With optB88-vdW, we obtain for WSSe in P$\bar{3}$m1, trigonal (P$\bar{3}$m1 site ordering, fraction of unlike pairs = 10%) (remark: doubtful: it includes the strain energy of another functional's geometry) an energy relative to the ordered P3m1 structure of -0.374 meV per atom.